La2SrP (space group R3m) by r2SCAN+rVV10 => calculated band-gap energy 0.00 eV
Pd2VAl (space group P4/mmm) by r2SCAN => average partial charge on palladium by Bader partitioning -1.43 e, average partial charge on vanadium by Bader partitioning 0.94 e, average partial charge on aluminum by Bader partitioning 1.91 e
Ni2ZnAsO6 (space group P1) by r2SCAN+U => Bader volume averaged over Zn sites 8.9 Å³, Bader volume averaged over Ni sites 8.1 Å³, Bader volume averaged over As sites 6.1 Å³, Bader volume averaged over O sites 10.9 Å³
Ir2MgB2 (space group I4/mmm) by r2SCAN => bulk modulus B 229 GPa
Ni(BrO4)2·6H2O (space group P-3) by r2SCAN+rVV10 => calculated smallest direct band-gap energy E_g,dir 3.03 eV
Mn4AgLa3O12 (space group P2) by r2SCAN+U => 4d-projected local density of states at the Fermi level per eV per silver atom 0.022, 5d-projected local density of states at the Fermi level per eV per lanthanum atom 0.006, 4f-projected local density of states at the Fermi level per eV per lanthanum atom 0.002, 3d-projected local density of states at the Fermi level per eV per manganese atom 0.32, 2p-projected local density of states at the Fermi level per eV per oxygen atom 0.071
ZnRh (space group C2/m) by r2SCAN => ratio of absorption cross-section to particle volume for a small sphere suspended in water at wavelengths of 400 to 700 nm 15 μm²/μm³, ratio of absorption cross-section to particle volume for a small sphere suspended in water at wavelengths of 700 to 1350 nm 4.0 μm²/μm³
Sn2NiLa4 (space group P21/m) by r2SCAN => plasma frequency 1.58 eV, Fermi velocity v_F (rms) 2.30 ×10⁵ m/s, ρ_0 × λ 49.0 ×10⁻¹⁶ Ω m², minimum plasma frequency 1.38 eV, largest principal plasma frequency 1.79 eV, figure of merit ρλ along the optimal transport axis 39.0 ×10⁻¹⁶ Ω m²